orthorhombic SnGeO<sub>4</sub> (space group #65), (001) plane strained biaxially by +1% by PBE0@PBE → calculated band gap 3.38 eV